Simulation summary

## α-germanium(II) sulfide
r2SCAN+rVV10 results
dE_g/dP: -37.2 meV/GPa
calculated dE_g/d ln V: 0.97 eV
calculated volume deformation potential of the minimum direct band gap: 0.97 eV
bulk modulus −V(∂P/∂V): 26.1 GPa
observed: bulk modulus = 40.7 GPa (alpha-SnS type)